First-principles data

Calculations on the (0001) surface of RuRh (P-6m2) with RPA, on RPBE's structures yield a RPA adsorption energy of CO of -1.59 eV.
Calculations on the Ca2Rh3Al(10-11) surface (R-3m) with RPA, on RPBE's structures yield a RPA adsorption energy of CO of -1.84 eV.